Simulation summary

- rhombohedral RuSi₇ (R3̄): HSE theoretical lowest direct bandgap 0.99 eV